Computed values

[AlF$_{5}$(H$_{2}$O)]2− in water, octahedral, singlet
functional: ωB97M-V/SMD//B3LYP-D4 with no outer waters
Al IAO atomic charge: 1.50 e
mean IAO charge of the coordinated fluorine atoms: -0.73 e
sum of IAO atomic charges over the coordinated water molecule: 0.13 e
most positive H atomic charge (IAO): 0.423 e

the gas-phase dissociative electron attachment e⁻ + C2H3F → CHF=CH + H⁻, parent molecule: fluoroethylene
functional: ωB97M-V//ωB97X-D3(BJ)
remark: not checked against measurements
thermochemical threshold at 0 K: 4.15 eV

HfCp(NMe2)3 adsorbed on bare monoclinic HfO2(-111), coverage 0.76 per nm², intact
functional: rev-vdW-DF2//r2SCAN+rVV10
remark: not checked against measurements
energy of adsorption, negative when adsorption is favorable: -2.34 eV

(Y, Ta) co-doped anatase TiO$_{2}$ (1 Y_Ti + 1 Ta_Ti in 8 f.u.), lowest arrangement found, stress-free, space group P1
functional: DFT-PBEsol
remark: not checked against measurements
lowest zone-centre optical mode frequency (24-atom cell, LO–TO splitting neglected): 48 cm⁻¹
frequency of the hardest optical Γ mode in the 24-atom cell with no LO-TO correction: 905 cm⁻¹

gaseous TaI, name: tantalum monoiodide
functional: ωB97M-V//ωB97X-D3(BJ)
remark: a ground state's spin is unsure; not a one-electron transition, so may not be a spectrum's first strong band
energy change of the anion on relaxation from the neutral geometry: -0.14 eV

Al$_{3}$Ti [I4/mmm], randomly distributed Ti_Al substitutional defects, D022 structure, 6.2 per 100 lattice sites, or 8% of the Al sites
functional: DFT-PBEsol
typical nearest-neighbour Ti–Ti separation: 2.82 Å
typical shortest Ti–Al distance for each Ti atom: 2.70 Å
typical nearest-neighbour Al–Al separation: 2.72 Å

a-InGaZnO (In:Ga:Zn = 2:2:1), O atom (bonded to 1 In, 1 Ga and 1 Zn at 1.89 to 2.12 Å) (the higher in coupling of 2 such), defect-free, quenched sample 6
functional: r2SCAN with semicore states
remark: such values missed their lab check; a learned potential made the glass
¹⁷O quadrupole coupling constant (C_Q): 6.03 MHz

SiH4 adsorbed on bare Ti(0001), coverage 0.84 per nm², reacted: split into SiH (on Ti) and 3 × H (on Ti), 3 Si-H bonds opened
functional: r2SCAN+rVV10
remark: the slab's magnetism is unchecked; the slab's magnetism is probably much exaggerated
work function change upon adsorption: 0.21 eV
absolute net spin population of the adsorbate from Hirshfeld analysis: 0.03 μB